{"formula": "MoTcP2", "sg": "P-6m2", "xc": "r2SCAN", "modulus of rigidity (G) [GPa]": 115, "modulus of elasticity in tension [GPa]": 296}
{"formula": "TiGe2N4", "sg": "Imma", "xc": "r2SCAN", "modulus of rigidity (G) [GPa]": 153, "modulus of elasticity in tension [GPa]": 379}
{"formula": "half-Heusler HfIrBi", "xc": "r2SCAN", "modulus of rigidity (G) [GPa]": 63, "modulus of elasticity in tension [GPa]": 165}
{"formula": "PbPtO₃", "sg": "Fd-3m", "xc": "r2SCAN", "modulus of rigidity (G) [GPa]": 61, "modulus of elasticity in tension [GPa]": 164}
{"formula": "W₃Si₄", "sg": "I4/mmm", "xc": "r2SCAN", "modulus of rigidity (G) [GPa]": 192, "modulus of elasticity in tension [GPa]": 458}
{"formula": "Zr₆Nb₃C₂N₇", "sg": "R-3m", "xc": "r2SCAN", "modulus of rigidity (G) [GPa]": 174, "modulus of elasticity in tension [GPa]": 432}
{"formula": "YNb₃O₆", "sg": "R32", "xc": "r2SCAN", "modulus of rigidity (G) [GPa]": 99, "modulus of elasticity in tension [GPa]": 249}
{"formula": "MnPdSb6", "sg": "Pn-3", "xc": "r2SCAN+rVV10", "modulus of rigidity (G) [GPa]": 36, "modulus of elasticity in tension [GPa]": 83}
{"formula": "FePtGe₂", "sg": "Pmc2₁", "xc": "r2SCAN", "modulus of rigidity (G) [GPa]": 68, "modulus of elasticity in tension [GPa]": 175}
{"formula": "Na₃In₂", "sg": "I2₁3", "xc": "r2SCAN", "modulus of rigidity (G) [GPa]": 3, "modulus of elasticity in tension [GPa]": 8}
{"formula": "Fe₅GaAl₄", "sg": "P4/mmm", "xc": "r2SCAN", "modulus of rigidity (G) [GPa]": 80, "modulus of elasticity in tension [GPa]": 203}
{"formula": "FeRuO₄", "sg": "P2₁2₁2", "xc": "r2SCAN", "modulus of rigidity (G) [GPa]": 93, "modulus of elasticity in tension [GPa]": 242}